First-principles data

Calculations on Ba2Zn2Ga3 in C2/m with r2SCAN meta-GGA yield a principal EFG component Vzz at the Ba site of -6.95 ×10²¹ V/m², an EFG asymmetry parameter η at the Ba site of 0.81, a Ba quadrupolar coupling constant CQ (absolute value) of 39.7 MHz, a highest NQR transition frequency for Ba of 21.9 MHz, a principal EFG component Vzz at the Zn site of 5.34 ×10²¹ V/m² and an EFG asymmetry parameter η at the Zn site of 0.77.
Calculations on C28H34 in P-1, No. 2 with r2SCAN+rVV10 yield a C44 of 10.6 GPa, a C55 of 9.1 GPa, a C66 of 7.3 GPa, a C14 of 2.5 GPa, a C15 of 3.4 GPa and a C16 of 0.3 GPa.
With r2SCAN meta-GGA, we obtain for OsTe2 in Pa-3 a principal EFG component Vzz at the Te site of 30.4 ×10²¹ V/m² and an EFG asymmetry parameter η at the Te site of 0.00.
Calculations on Am5V2O12 (americium vanadium oxide) in C2/m, No. 12 with r2SCAN+U yield a distance between the nearest vanadium and oxygen atoms of 1.88 Å and a distance between the nearest americium and oxygen atoms of 2.29 Å.
Calculations on NiRh5S8 (nickel rhodium sulfide) in F-43m, No. 216 with r2SCAN meta-GGA yield an absorptive part of the interband relative permittivity at 0.5 eV of 69, an absorptive part of the interband relative permittivity at 0.75 eV of 20, an absorptive part of the interband relative permittivity at 1 eV of 7.1, an absorptive part of the interband relative permittivity at 1.25 eV of 6.6, an absorptive part of the interband relative permittivity at 1.5 eV of 12 and an absorptive part of the interband relative permittivity at 2 eV of 16.
With r2SCAN meta-GGA, we obtain for Zr4Ta3 intermetallic in P6/mmm, No. 191 a bulk elastic modulus of 129 GPa.
Calculations on ZnHf3N2 (zinc hafnium nitride) in P63/mmc, No. 194 with r2SCAN meta-GGA yield a bulk elastic modulus of 182 GPa.
With r2SCAN meta-GGA, we obtain for Li3CeY2S6 (lithium cerium yttrium sulfide) in C2/m, No. 12 a splitting between the top valence band and the next same-spin band of 1.85 eV and an energy spacing ΔE between the α- and β-spin valence-band tops of 1.83 eV.